Calculated properties

| Formula | Space group | Case | Functional | Remark | Result |
|---|---|---|---|---|---|
| Co2PdNi2 | I4/mmm | (110) surface, 5.4 Å film | HSE06 | doubtful: it includes the strain energy of another functional's geometry | surface formation energy 1.37 J m-2 |
| Y4CuIn | P2_1/m, monoclinic | - | PBEsol | - | enthalpy of formation -0.25 eV atom⁻¹ |